Q: What does r²SCAN give for tetragonal NpPd₂Si₂ (space group I4/mmm)?
A: The intraband plasma frequency is 4.02 eV, the r.m.s. Fermi speed is 4.42 ×10⁵ m/s, the figure of merit ρ_0λ is 14.1 ×10⁻¹⁶ Ω m², the minimum plasma energy ħω_p is 3.66 eV, the maximum plasma frequency is 4.67 eV and the resistivity–mean free path product along the best axis is 10.8 ×10⁻¹⁶ Ω m².

Task: estimate the r²SCAN result for La2CuAu (space group Amm2).
Answer: intraband plasma frequency 3.58 eV, r.m.s. Fermi speed 4.61 ×10⁵ m/s, figure of merit ρ_0λ 18.5 ×10⁻¹⁶ Ω m², minimum plasma energy ħω_p 3.54 eV, maximum plasma frequency 3.68 eV and resistivity–mean free path product along the best axis 16.8 ×10⁻¹⁶ Ω m²

Q: What does r²SCAN give for orthorhombic GaMg₅Pd₆ (space group Immm)?
A: The intraband plasma frequency is 6.50 eV, the r.m.s. Fermi speed is 8.18 ×10⁵ m/s, the figure of merit ρ_0λ is 9.94 ×10⁻¹⁶ Ω m², the minimum plasma energy ħω_p is 6.03 eV, the maximum plasma frequency is 6.98 eV and the resistivity–mean free path product along the best axis is 8.95 ×10⁻¹⁶ Ω m².

Task: estimate the r2SCAN+rVV10 result for monoclinic GeSbTe₂Y₄ (space group P2/m).
Answer: intraband plasma frequency 3.51 eV, r.m.s. Fermi speed 7.32 ×10⁵ m/s, figure of merit ρ_0λ 29.5 ×10⁻¹⁶ Ω m², minimum plasma energy ħω_p 3.37 eV, maximum plasma frequency 3.64 eV and resistivity–mean free path product along the best axis 28.3 ×10⁻¹⁶ Ω m²

Task: estimate the r2SCAN+rVV10 result for Ba8Rh2Ir (space group C2/m).
Answer: intraband plasma frequency 1.63 eV, r.m.s. Fermi speed 2.57 ×10⁵ m/s, figure of merit ρ_0λ 50.7 ×10⁻¹⁶ Ω m², minimum plasma energy ħω_p 1.33 eV, maximum plasma frequency 1.91 eV and resistivity–mean free path product along the best axis 40.5 ×10⁻¹⁶ Ω m²

Q: What does r2SCAN+rVV10 give for monoclinic Co₂PdTe₃ (space group P2₁/m)?
A: The intraband plasma frequency is 2.52 eV, the r.m.s. Fermi speed is 3.25 ×10⁵ m/s, the figure of merit ρ_0λ is 27.4 ×10⁻¹⁶ Ω m², the minimum plasma energy ħω_p is 1.34 eV, the maximum plasma frequency is 3.31 eV and the resistivity–mean free path product along the best axis is 16.7 ×10⁻¹⁶ Ω m².

Task: estimate the r²SCAN result for monoclinic C₃Nb₂Y₂ (space group C2/m).
Answer: intraband plasma frequency 3.14 eV, r.m.s. Fermi speed 3.81 ×10⁵ m/s, figure of merit ρ_0λ 20.5 ×10⁻¹⁶ Ω m², minimum plasma energy ħω_p 2.05 eV, maximum plasma frequency 4.27 eV and resistivity–mean free path product along the best axis 11.1 ×10⁻¹⁶ Ω m²

Q: What does r²SCAN give for orthorhombic CuNi₃Sr₃ (space group Cmcm)?
A: The intraband plasma frequency is 2.51 eV, the r.m.s. Fermi speed is 2.93 ×10⁵ m/s, the figure of merit ρ_0λ is 24.6 ×10⁻¹⁶ Ω m², the minimum plasma energy ħω_p is 2.21 eV, the maximum plasma frequency is 2.89 eV and the resistivity–mean free path product along the best axis is 19.7 ×10⁻¹⁶ Ω m².

Task: estimate the r²SCAN result for monoclinic Hf₅N₆Nb (space group C2/m).
Answer: intraband plasma frequency 5.59 eV, r.m.s. Fermi speed 7.27 ×10⁵ m/s, figure of merit ρ_0λ 12.3 ×10⁻¹⁶ Ω m², minimum plasma energy ħω_p 5.28 eV, maximum plasma frequency 6.17 eV and resistivity–mean free path product along the best axis 10.8 ×10⁻¹⁶ Ω m²

Task: estimate the r²SCAN result for monoclinic CoRh₅ (space group P2/m).
Answer: intraband plasma frequency 5.56 eV, r.m.s. Fermi speed 3.74 ×10⁵ m/s, figure of merit ρ_0λ 6.56 ×10⁻¹⁶ Ω m², minimum plasma energy ħω_p 4.23 eV, maximum plasma frequency 7.00 eV and resistivity–mean free path product along the best axis 4.48 ×10⁻¹⁶ Ω m²

Q: What does r²SCAN give for orthorhombic AgAu₃Pd₂ (space group Fddd)?
A: The intraband plasma frequency is 6.07 eV, the r.m.s. Fermi speed is 8.90 ×10⁵ m/s, the figure of merit ρ_0λ is 12.3 ×10⁻¹⁶ Ω m², the minimum plasma energy ħω_p is 5.92 eV, the maximum plasma frequency is 6.20 eV and the resistivity–mean free path product along the best axis is 11.8 ×10⁻¹⁶ Ω m².

Q: What does r²SCAN give for rhombohedral Al₃Ru₄Si (space group R3̄m)?
A: The intraband plasma frequency is 6.56 eV, the r.m.s. Fermi speed is 5.67 ×10⁵ m/s, the figure of merit ρ_0λ is 7.46 ×10⁻¹⁶ Ω m², the minimum plasma energy ħω_p is 6.06 eV, the maximum plasma frequency is 6.80 eV and the resistivity–mean free path product along the best axis is 7.10 ×10⁻¹⁶ Ω m².